When Ti2Tl in I4/mmm is calculated with HISS, the lowest optical phonon at the zone centre (negative if imaginary) is 156.9 cm⁻¹. When ordered Sc0.5Al0.5N in I4_1/amd (-3% biaxial strain in the (110) plane) is calculated with GGA-PBEsol, the lowest optical phonon at the zone centre (negative if imaginary) is 142.8 cm⁻¹. We ran rev-vdW-DF2 on TiPtS2Se2 in Cm (remark: doubtful: the gap is so narrow that the bands may be inverted) and found that its hole mass (harmonic mean over directions) is 0.679 m_e. We ran r2SCAN+D4 on Ba2CaO3 in C2/c and found that its volume is 20.1 Å³ per atom. When cobalt(II) metaphosphate in P-31m is calculated with GGA-PBEsol (remark: not the ground state), the formation energy is -1.77 eV per atom. When strontium indium oxide in P2_1/m is calculated with r²SCAN (remark: without LO-TO splitting), the highest zone-center phonon is 587 cm⁻¹. When RbAgSe in P4/nmm is calculated with DFT-LDA, the formation energy is -0.64 eV per atom. When CH4 in C2/c is calculated with HISS, the calculated band gap is 10.17 eV. When B7P2Bi3Sb2 in R3m (at 7.5 GPa) is calculated with HSE, the calculated band gap is 0.62 eV. When Au2InZn3 in P-4m2 is calculated with MACE-MPA-0 (machine-learned potential), the bulk modulus is 63 GPa. We ran GGA-PBEsol on ordered MoGe0.25Sn0.75 in P-43m and found that its volume is 27.3 Å³ per atom. We ran DD-r2SCANH+SOC on BeZn3S4 in I-42m and found that its calculated band gap is 4.60 eV. We ran B1WC on LiVTe2 in P6_3/mmc and found that its calculated smallest direct gap is 1.118 eV. When PtAuSn4 in P4/mmm is calculated with DFT-LDA, the density of states within about 0.2 eV of the Fermi level is 0.456 states/eV per atom. When Ga8NP7 in P-4m2 (on the lattice of Al8NP7) is calculated with GW (G₀W₀@r2SCAN), the calculated band gap is 1.46 eV. We ran GGA-PBEsol on ordered Mg0.75Zn0.25S in R-3m and found that its calculated band gap is 1.69 eV. When YScIn2N4 in R-3m is calculated with r²SCAN, the hole mass (harmonic mean over directions) is 0.625 m_e. When Ga5PBi3Sb in R3m is calculated with N12, the formation energy is 0.01 eV per atom. We ran PET-MAD-S 1.6 (machine-learned potential) on beta-niobium subnitride and found that its lowest optical phonon at the zone centre (negative if imaginary) is 112.9 cm⁻¹. We ran DFT-LDA on Ta3Ir2NiZnAl2 in Amm2 and found that its volume is 14.5 Å³ per atom. When ordered Sr0.25Ca0.75RhSn in I4mm is calculated with GGA-PBEsol, the bulk modulus is 60 GPa. When Sc2HfCu in P4/mmm (-0.5% uniaxial strain along [001]) is calculated with LAK, the density of states within about 0.2 eV of the Fermi level is 0.999 states/eV per atom and the mean Fermi velocity is 2.792 10⁵ m/s. We ran PBEsol+D3(BJ) on Au4AgSn3 in Pmm2 (+2% uniaxial strain along [001]) and found that its density of states within about 0.2 eV of the Fermi level is 0.387 states/eV per atom. When RbAgSeTe2 in C2/c is calculated with r²SCAN, the mean distance from Rb to its 16 nearest neighbours is 4.026 Å.